Task: estimate the r²SCAN result for Ge substituting for Ga (site 1 of 2) in Sc3GaO6 (R-3) (1 in 4).
Answer: unit-cell parameter a 8.778 Å, c 10.24 Å, mean dopant–neighbour distance over the 6 closest atoms 1.913 Å and volumetric strain based on volume per atom 0.242 %

Q: What does r²SCAN give for Na substituting for Ge in Hf3Ge2 (P4/mbm) (1 in 12)?
A: The unit-cell parameter a is 7.193 Å, the c is 3.669 Å, the mean dopant–neighbour distance over the 9 closest atoms is 2.882 Å and the volumetric strain based on volume per atom is 1.250 %.

Q: What does r²SCAN give for a cobalt substitutional on rhodium in MgRh₂NiC (#123) (substitution level 1/12)?
A: The unit-cell parameter a is 4.021 Å, the c is 3.767 Å, the mean dopant–neighbour distance over the 2 closest atoms is 1.902 Å and the volumetric strain based on volume per atom is -1.089 %.

Q: What does r²SCAN give for a sulfur substitutional on nitrogen (next to 5 Hf and 1 Zr) in Hf₅ZrC₃N₃ (#38) (8.33% S-doped)?
A: The unit-cell parameter a is 4.620 Å, the unit-cell edge length b is 4.620 Å, the c is 13.90 Å, the mean dopant–neighbour distance over the 6 closest atoms is 2.476 Å and the volumetric strain based on volume per atom is 1.909 %.

Q: What does r²SCAN give for a selenium substitutional on arsenic (next to 1 Al and 3 Ga) in Ga₃Al₃P₄As₂ (#6) (substitution level 1/4)?
A: The unit-cell parameter a is 6.818 Å, the unit-cell edge length b is 3.935 Å, the c is 9.523 Å, the mean dopant–neighbour distance over the 4 closest atoms is 2.539 Å and the volumetric strain based on volume per atom is 0.508 %.

Q: What does HSE06+D3 give for ordered In₀.₅Ga₀.₅Se (#51)?
A: The unit-cell parameter a is 16.87 Å, the unit-cell edge length b is 3.892 Å, the c is 6.772 Å, the D_calc is 5.116 g/cm3, the ⟨dNN⟩ is 2.511 Å and the average interlayer spacing is 8.435 Å.

Q: What does r²SCAN give for ordered Sn₀.₂₅Si₀.₂₅Ge₀.₅ (#156)?
A: The unit-cell parameter a is 4.091 Å and the c is 13.71 Å.

Q: What does r²SCAN give for a rhodium substitutional on cobalt (6-fold site) in Co₂Al₅ (#194) (substitution level 1/8)?
A: The unit-cell parameter a is 7.673 Å, the c is 7.545 Å, the mean dopant–neighbour distance over the 6 closest atoms is 2.405 Å and the volumetric strain based on volume per atom is 1.936 %.